DFT results

When Ta on the Nb site (Ta_Nb) in WNbS2Se2 in P-6m2, No. 187 (1 of 4 replaced) is calculated with optB88-vdW (remark: doubtful: it includes the strain energy of another functional's geometry), the substitution energy is 0.04 eV.
When Zn on the Ga site (Zn_Ga) in ordered In0.5Ga0.5 in Pm-3m, No. 221 (1 of 16 replaced) is calculated with PBEsol, the substitution energy is 0.12 eV.
We ran LDA on Cd on the Ga site (Cd_Ga) in ordered In0.75Ga0.25N in Cm, No. 8 (1-in-4 substitution, +1.2% biaxial epitaxial strain on (001), i.e. {10-11} referred to the hexagonal parent cell) (remark: doubtful: it includes the strain energy of another functional's geometry) and found that its substitution energy is 2.66 eV.
We ran LDA on As on the Te site (As_Te) in tetradymite-type Sb2SeTe2 (1 of 14 replaced) (remark: doubtful: it includes the strain energy of another functional's geometry) and found that its substitution energy is 0.73 eV.